First-principles data

Se4SnZr (I-4, no. 82)
functional: DFT (LDA)
remark: without LO-TO splitting
highest zone-center phonon frequency: 273 cm⁻¹